1. triclinic CsRb₂GaF₆ (space group P-1): r2SCAN formation energy -3.0 eV per atom
2. orthorhombic TaO₂F (tantalum dioxyfluoride) (space group Imma): PBEsol formation energy -3.0 eV per atom
3. orthorhombic ordered AlTa₀.₅Nb₀.₅O₄ (space group Immm): MACE-MPA-0+D3(BJ) (machine-learned potential) formation energy -3.0 eV per atom
4. KNa2P (space group Fm-3m): PET-OMat-S+D3(BJ) (machine-learned potential) formation energy -0.3 eV per atom